ZrNi3Si2 (space group P6/mmm) | r2SCAN | Zr 4d PDOS per atom integrated over occupied states: 3.2 | DOS-weighted average of E − E_F over occupied Zr 4d states: -2.51 eV | Ni 3d PDOS per atom integrated over occupied states: 8.8 | DOS-weighted average of E − E_F over occupied Ni 3d states: -2.71 eV | Si 3p PDOS per atom integrated over occupied states: 3.1 | DOS-weighted average of E − E_F over occupied Si 3p states: -4.59 eV
CuGeTe4 (space group C2/m) | r2SCAN+rVV10 | shortest Cu–Te distance: 2.68 Å | shortest Ge–Te distance: 2.84 Å
FeCo6Ga5 (space group Cmmm) | r2SCAN | V/N: 11.6 Å^3/atom
o-LiMnO2 | r2SCAN+U | m_e* (DOS): 3.9 m0 | effective density of states in the conduction band at 300 K: 1.9e+20 cm⁻³ | energy offset of the next same-spin conduction band: 0.05 eV | hole mass: 1.1 m0 | hole DOS effective mass: 3.3 m0 | VB effective density of states at 300 K: 1.5e+20 cm⁻³
RbTl2UI6 (space group R3) | r2SCAN+U | U 5f PDOS per atom integrated over occupied states: 3.2 | occupied U 5f band center relative to the valence band maximum: -0.12 eV | I 5p PDOS per atom integrated over occupied states: 5.4 | occupied I 5p band center relative to the valence band maximum: -2.34 eV
PrCd3P3 (space group P63/mmc) | r2SCAN | rigidity modulus: 35.3 GPa | E: 90.2 GPa | Poisson's ratio ν: 0.28 | theoretical density: 5.61 g/cc | bulk modulus B: 66.9 GPa | elastic anisotropy index Aᵁ: 0.36
PdPt3Ga4 (space group R3) | r2SCAN | spectral position of the reflectivity minimum: 630 nm | dip reflectivity R_dip: 48 %
La2Au3Ga5 (space group Ibam) | r2SCAN | plasma frequency: 3.92 eV | root-mean-square Fermi velocity: 5.45 ×10⁵ m/s | product of resistivity and mean free path: 18.6 ×10⁻¹⁶ Ω m² | minimum plasma frequency: 3.56 eV | largest principal plasma frequency: 4.13 eV | ρ_0λ along the best axis: 17.1 ×10⁻¹⁶ Ω m²
UIr2Si2 (space group P4/nmm) | r2SCAN | density of electronic states at ε_F: 0.64 per eV per atom
ScHfNi2Ga4 (space group Amm2) | r2SCAN | real part of the relative permittivity at 633 nm: 1.1 | imaginary part of the dielectric function at 633 nm: 22
TiAgAl2 (space group P4/mmm) | r2SCAN | formation energy: -0.30 eV atom⁻¹
Ba3Sr3Sb2P4 (space group P-62m) | r2SCAN+rVV10 | energy offset between the first and second valence bands: 0.00 eV
C22H14N4O4 (space group P-1) | r2SCAN+rVV10 | C 2p PDOS per atom integrated over occupied states: 2.7 | occupied C 2p band center relative to the valence band maximum: -5.41 eV | H 1s PDOS per atom integrated over occupied states: 0.6 | occupied H 1s band center relative to the valence band maximum: -6.98 eV | O 2p PDOS per atom integrated over occupied states: 4.4 | occupied O 2p band center relative to the valence band maximum: -4.36 eV
LaAg2F8 (space group I422) | r2SCAN | slope of ln(magnetic moment) vs. ln(volume): 0.02 | bulk modulus B: 33.8 GPa
CoRhAs (space group Pnma) | r2SCAN | optical absorption per unit volume of a small spherical particle in water between 400 and 700 nm: 13 μm²/μm³ | optical absorption per unit volume of a small spherical particle in water between 700 and 1350 nm: 5.0 μm²/μm³
CaScTiIr2 (space group I-4m2) | r2SCAN | real part of the relative permittivity at 633 nm: 4.6 | imaginary part of the dielectric function at 633 nm: 17
Li4P2O7 (space group P-1) | r2SCAN | effective electron mass at 22° to the b* axis: 0.58 m0 | electron effective mass along an axis tilted 30 degrees from [10−1]: 0.63 m0 | electron effective mass along an axis tilted 8 degrees from [1−11]: 0.65 m0
Ta4Zn3 (space group P6/mmm) | r2SCAN | Ta 5d PDOS per atom integrated over occupied states: 4.3 | DOS-weighted average of E − E_F over occupied Ta 5d states: -2.11 eV | Zn 3d PDOS per atom integrated over occupied states: 9.9 | DOS-weighted average of E − E_F over occupied Zn 3d states: -7.42 eV
Mg2AgAl3 (space group P63/mmc) | r2SCAN | formation energy: -0.08 eV atom⁻¹
ScIr2Zn (space group P4/mmm) | r2SCAN (remark: metallic, and in good metals electrons carry most of the heat) | bulk modulus divided by modulus of rigidity: 2.92 | longitudinal elastic wave velocity (v_l): 4.59 km s⁻¹ | shear wave velocity: 2.22 km s⁻¹ | mean sound velocity v_m: 2.50 km s⁻¹ | θ_D: 302 K | lower limit of lattice thermal conductivity: 0.83 W/mK
Li2Be2O3 (space group C2/c) | r2SCAN + SOC | valence-band spin splitting Δ_v: 0.00 meV | valence-band spin-splitting coefficient α: 0.00 eV Å | spin-splitting energy ΔE (CB): 0.00 meV | SOC-induced spin-splitting parameter α (conduction band): 0.00 eV Å
Sc3MgN (space group Pm) | r2SCAN | formation energy: -0.83 eV atom⁻¹
K2Li2CdF6 (space group C2/m) | r2SCAN | shortest Li–F distance: 1.74 Å | shortest Cd–F distance: 2.21 Å | shortest K–F distance: 2.66 Å
PbCuHgO4 (space group Imma) | HSE06 | theoretical E_gap: 0.77 eV